Simulation summary

When Sb substituting for Ta in M'-YTaO4 (P2/c) (1 in 4) is calculated with r2SCAN meta-GGA, the length of lattice vector a is 5.124 Å, the b is 5.478 Å, the lattice constant c is 5.308 Å, the mean distance between the dopant and its 6 nearest neighbours is 2.010 Å and the ΔV$_{atom}$/V$_{atom}$ is 0.537 %.